Calculations on Sr3STe2 [I4/mmm] with DFT-PBEsol yield an average volume per atom of 33.1 Å³/atom.
Calculations on In4TeSe2S [Cm] (-3% biaxial strain in the (100) plane) with rVV10 yield an average volume per atom of 30.3 Å³/atom.